Calculated properties

DFT-r2SCAN run on AgBe4VO7 (P63mc) finished: shear modulus μ = 122 GPa, Young's modulus E = 308 GPa
DFT-r2SCAN run on InP3N6 (I-42d) finished: shear modulus μ = 80 GPa, Young's modulus E = 203 GPa
DFT-r2SCAN run on Y₄Zr₃O₁₂ (P1̄) finished: shear modulus μ = 81 GPa, Young's modulus E = 210 GPa
DFT-r2SCAN run on AlZr₄S₈ (R3̄m) finished: shear modulus μ = 42 GPa, Young's modulus E = 99 GPa
DFT-r2SCAN run on CsInO₂ (I4̄2d) finished: shear modulus μ = 18 GPa, Young's modulus E = 48 GPa
r2SCAN+rVV10 run on Sr2Ag2SeSF2 (Pmma) finished: shear modulus μ = 32 GPa, Young's modulus E = 82 GPa
DFT-PBEsol run on WFe₂Be₃ (P6/mmm) finished: shear modulus μ = 132 GPa, Young's modulus E = 331 GPa
DFT-r2SCAN run on MgBeSe₂ (I4̄2d) finished: shear modulus μ = 30 GPa, Young's modulus E = 78 GPa
r2SCAN+rVV10 run on LiUO₃Cl (Imma) finished: shear modulus μ = 16 GPa, Young's modulus E = 43 GPa
DFT-r2SCAN run on Pb₃BiIr₄O₁₄ (R3̄m) finished: shear modulus μ = 100 GPa, Young's modulus E = 253 GPa
r2SCAN+rVV10 run on Hf₅Sn₇O₂₄ (P1) finished: shear modulus μ = 87 GPa, Young's modulus E = 228 GPa
DFT-PBEsol run on CaZr₂₀Nb₆N₂₇ (Fm3̄m) finished: shear modulus μ = 165 GPa, Young's modulus E = 412 GPa
r2SCAN+rVV10 run on tungsten tetraboride (WB₄) (R3̄m) finished: shear modulus μ = 220 GPa, Young's modulus E = 533 GPa
DFT-r2SCAN run on Sr3Al2O6 (I4/mmm) finished: shear modulus μ = 76 GPa, Young's modulus E = 191 GPa
DFT-r2SCAN run on Ti6Ru6OsAl (R-3m) finished: shear modulus μ = 121 GPa, Young's modulus E = 310 GPa
r2SCAN+rVV10 run on Bi(HSeO₃)(SeO₃) (Cc) finished: shear modulus μ = 17 GPa, Young's modulus E = 43 GPa
DFT-r2SCAN run on Ti₂BN (P2₁/m) finished: shear modulus μ = 157 GPa, Young's modulus E = 383 GPa
DFT-r2SCAN run on Ga5Al3GeO14 (C2/m) finished: shear modulus μ = 94 GPa, Young's modulus E = 240 GPa
r2SCAN+rVV10 run on Pb₈Tb₁₈RuI₁₈ (P3̄m1) finished: shear modulus μ = 11 GPa, Young's modulus E = 30 GPa
DFT-r2SCAN run on PdCu₄AgAu₆ (Pmmm) finished: shear modulus μ = 39 GPa, Young's modulus E = 107 GPa
DFT-r2SCAN run on ScNi4Sn (F-43m) finished: shear modulus μ = 66 GPa, Young's modulus E = 175 GPa
DFT-r2SCAN run on trilithium phosphate (Li₃PO₄) (P4̄3m) finished: shear modulus μ = 48.9 GPa, Young's modulus E = 122 GPa
DFT-r2SCAN run on Fe₅Ga (Cmmm) finished: shear modulus μ = 60 GPa, Young's modulus E = 160 GPa
DFT-r2SCAN run on Zn2Mo3O8 (R-3m) finished: shear modulus μ = 58 GPa, Young's modulus E = 158 GPa
DFT (LDA) run on h-BN-type ZnO (P63/mmc) finished: shear modulus μ = 46 GPa, Young's modulus E = 126 GPa; vs measured: ZnO (P63mc): Young's modulus = 123.5 GPa (ceramic, pore-free); ZnO (zincite, P63mc): shear modulus = 46.8 GPa (298 K, isotropic average)
DFT-r2SCAN run on Ba₈Ti₃Ta₄O₂₄ (P3̄m1) finished: shear modulus μ = 80 GPa, Young's modulus E = 203 GPa
DFT-r2SCAN run on Hf₃AlN (Cmcm) finished: shear modulus μ = 107 GPa, Young's modulus E = 264 GPa; vs measured: Hf3AlN (phase not stated): shear modulus = 100 GPa (ceramic), Young's modulus = 246 GPa (ceramic)
r2SCAN+rVV10 run on CdInAsTe (R3m) finished: shear modulus μ = 20 GPa, Young's modulus E = 52 GPa
DFT-r2SCAN run on NiTiN₂ (I4̄2d) finished: shear modulus μ = 53 GPa, Young's modulus E = 146 GPa
DFT-PBEsol run on CsLi₂TlSiO₄ (Ima2) finished: shear modulus μ = 25 GPa, Young's modulus E = 64 GPa
DFT-r2SCAN run on BaCu₄Al (Cmmm) finished: shear modulus μ = 28 GPa, Young's modulus E = 74 GPa
r2SCAN+U run on Li3NiFeSc3O8 (C2) finished: shear modulus μ = 90 GPa, Young's modulus E = 224 GPa